Computed values

## BiRuSe (space group P21/c)
r²SCAN results
average volume of bismuth atoms by Bader partitioning: 24.8 Å³
average volume of ruthenium atoms by Bader partitioning: 17.2 Å³
average volume of selenium atoms by Bader partitioning: 21.7 Å³

## Na3IrO4 (space group Cmmm)
r²SCAN results
average volume of sodium atoms by Bader partitioning: 7.8 Å³
average volume of iridium atoms by Bader partitioning: 12.3 Å³
average volume of oxygen atoms by Bader partitioning: 14.2 Å³

## tetragonal Li2LaInO4 (space group I-42m)
r²SCAN results
average volume of lithium atoms by Bader partitioning: 3.1 Å³
average volume of lanthanum atoms by Bader partitioning: 18.7 Å³
average volume of indium atoms by Bader partitioning: 13.4 Å³
average volume of oxygen atoms by Bader partitioning: 15.5 Å³

## orthorhombic TiFeSi (space group Pnma)
r²SCAN results
average volume of titanium atoms by Bader partitioning: 10.1 Å³
average volume of iron atoms by Bader partitioning: 13.0 Å³
average volume of silicon atoms by Bader partitioning: 17.1 Å³

## Ti12CuGa3 (space group P4/mmm)
r²SCAN results
average volume of titanium atoms by Bader partitioning: 13.9 Å³
average volume of copper atoms by Bader partitioning: 21.4 Å³
average volume of gallium atoms by Bader partitioning: 22.9 Å³

## rhombohedral RbNaLiBi (space group R3m)
r²SCAN+rVV10 results
average volume of rubidium atoms by Bader partitioning: 38.1 Å³
average volume of sodium atoms by Bader partitioning: 14.0 Å³
average volume of lithium atoms by Bader partitioning: 5.0 Å³
average volume of bismuth atoms by Bader partitioning: 88.2 Å³

## monoclinic ordered Rb1.5K0.5RhO3 (space group C2/m)
r²SCAN results
average volume of rubidium atoms by Bader partitioning: 27.8 Å³
average volume of potassium atoms by Bader partitioning: 19.2 Å³
average volume of rhodium atoms by Bader partitioning: 22.7 Å³
average volume of oxygen atoms by Bader partitioning: 19.1 Å³

## orthorhombic YAuS2 (space group Pnma)
r²SCAN results
average volume of yttrium atoms by Bader partitioning: 14.6 Å³
average volume of gold atoms by Bader partitioning: 27.0 Å³
average volume of sulfur atoms by Bader partitioning: 27.2 Å³